Compound & Symmetry & Case & Method & Remark & Result \\
\hline
(110)-oriented LaLuN2 surface & P4/mmm & d_slab = 12.4 Å & DFT (PBEsol) & doubtful: it includes the strain energy of another functional's geometry & γ_surf 0.62 J/m² \\
AlGaCl6 & C2 & sheet, 1 layer & PBE+D3(BJ) & - & calculated VBM–CBM gap 3.97 eV \\
Ni2GeSi & Pmc21 & (010) surface, 17.2 Å film & DFT (LDA) & doubtful: it includes the strain energy of another functional's geometry & γ_surf 2.32 J/m² \\
(100)-oriented LaRu2Si2 surface & I4/mmm & d_slab = 8.4 Å & DFT (PBEsol) & - & E_vac − EF 4.26 eV \\
LuIn3 & Pm-3m & (111) surface, 7.8 Å film & DFT (PBEsol) & - & nearest-neighbor distance averaged over all atoms 3.133 Å; separation of the film's two opposite outermost atomic planes 5.517 Å; closest atom–atom distance 3.104 Å \\
Ba3TaNbO8 & R3m & - & DFT (PBEsol) & doubtful & harmonic average of the effective mass of holes over crystal directions 2.207 m_e \\
GeSi3 & P3m1 & V_Si^{0} center (next to 4 Si), in the silicon-rich limit, using a cell of 72 atoms & DFT (PBE) & doubtful: it includes the strain energy of another functional's geometry & formation energy E_f 2.15 eV \\
CaCu5-type lanthanum pentanickel & - & - & DFT (PBEsol) & - & DOS near EF (about ±0.4 eV) 1.082 states/eV per atom; degree of spin polarisation around EF -28.69 %; largest atomic spin magnetic moment 0.347 Bohr magnetons \\
ThB6 & Pm-3m & La substituting for Th, 1 in 4 & DFT (r2SCAN) & doubtful & ΔE_sub -0.70 eV \\
Co2HfSi2 & I4/mmm & V_Co^{0} center, -1.5% biaxial epitaxial strain on (001) (ordered-phase indexing), 25-atom simulation cell & DFT (PBE) & - & average nearest-neighbor outward relaxation at the defect site -0.249 Å; maximum host-atom displacement 0.250 Å \\
Cd2SeTe & R3m & S_Se center, site fraction 1/7 & PET-OMAD-S (machine-learned potential) & - & ΔE_sub -0.02 eV \\
In2CS & P3m1 & Ti_In center (4-fold site), (0001) biaxial strain ε∥ = +1% (ordered-cell indexing), 1 of 18 sublattice sites & DFT (r2SCAN) & doubtful & net spin magnetisation per cell 0.926 Bohr magnetons \\